1. orthorhombic YIrAl (Pnma): r2SCAN meta-GGA computed energy gap 0.00 eV
2. orthorhombic Ti4CP2 (Pbam): r2SCAN meta-GGA formation energy from the elements -1.15 eV per atom
3. K2MnSe2S (P-1): r2SCAN+rVV10 n(K 3p) per atom summed over filled states 6.0, occupied K 3p band center relative to the valence band maximum -13.39 eV, n(Mn 3d) per atom summed over filled states 5.5, occupied Mn 3d band center relative to the valence band maximum -2.77 eV, n(Se 4p) per atom summed over filled states 4.9, occupied Se 4p band center relative to the valence band maximum -1.66 eV
4. monoclinic CrBr2 (C2/m): r2SCAN+U+rVV10 avg. spin mag. moment per Cr (own + induced) 4 μ_B
5. hexagonal Mg3NiPt2In3 (P-62m): r2SCAN meta-GGA plasma frequency ωp 5.23 eV, rms band velocity at the Fermi level 7.75 ×10⁵ m/s, bulk resistivity × electron mean free path 15.0 ×10⁻¹⁶ Ω m², minimum unscreened plasma frequency 4.83 eV, maximum plasma energy ħω_p 5.42 eV, ρλ product along the best axis 14.8 ×10⁻¹⁶ Ω m²
6. AgRhF4 (C2/c): r2SCAN meta-GGA stiffness matrix element C44 20.2 GPa, stiffness matrix element C55 15.6 GPa, stiffness matrix element C66 8.3 GPa, stiffness matrix element C15 -8.2 GPa, stiffness matrix element C25 -3.0 GPa, stiffness matrix element C35 -19.1 GPa
7. monoclinic Y4GaGeTe2 (P2/m): r2SCAN+rVV10 plasma frequency ωp 2.42 eV, rms band velocity at the Fermi level 3.42 ×10⁵ m/s, bulk resistivity × electron mean free path 31.1 ×10⁻¹⁶ Ω m², minimum unscreened plasma frequency 1.64 eV, maximum plasma energy ħω_p 2.76 eV, ρλ product along the best axis 24.7 ×10⁻¹⁶ Ω m²
8. Hf2MoO6 (P-1): r2SCAN+U electron effective mass m* 2.60 m₀
9. monoclinic CaSb3Se6 (P21/m): r2SCAN+rVV10 stiffness matrix element C11 55.8 GPa, stiffness matrix element C12 21.1 GPa, stiffness matrix element C13 21.0 GPa, stiffness matrix element C22 87.0 GPa, stiffness matrix element C23 19.8 GPa, stiffness matrix element C33 48.4 GPa
10. tetragonal In4Ga4Sn (I4/mmm): r2SCAN meta-GGA reflectance at a wavelength of 450 nm 90 %, reflectance at a wavelength of 550 nm 88 %, reflectance at a wavelength of 633 nm 89 %, reflectance at a wavelength of 650 nm 89 %
11. Zr2Cu3Ga4 (Cmce): r2SCAN meta-GGA imaginary part of the dielectric constant due to interband transitions at 3 eV 15, imaginary part of the dielectric constant due to interband transitions at 5 eV 12
12. tetragonal Er2Os3Ga10 (P4/mbm): r2SCAN meta-GGA stiffness matrix element C11 264 GPa, stiffness matrix element C12 69.9 GPa, stiffness matrix element C13 101 GPa, stiffness matrix element C33 217 GPa, stiffness matrix element C44 103 GPa, stiffness matrix element C66 80.2 GPa
13. hexagonal ordered Cs0.5Rb0.5GdS2 (P-6m2): r2SCAN+rVV10 ΔE_hull 0.0 meV atom⁻¹, cohesive energy Ec 4.95 eV per atom, crystal density 4.84 g cm⁻³
14. (NH4)2VOF4 (Pna21): HSE06 hybrid DFT computed energy gap 4.10 eV
15. BaRhPt2In4 (R-3m): r2SCAN meta-GGA formation energy from the elements -0.61 eV per atom
16. tetragonal ordered Ba0.25Sr0.75NbO3 (P4/mmm): r2SCAN meta-GGA perceptual lightness L* 63, CIE a* 55, CIELAB b* (+ yellow, − blue) 63, C*ab 83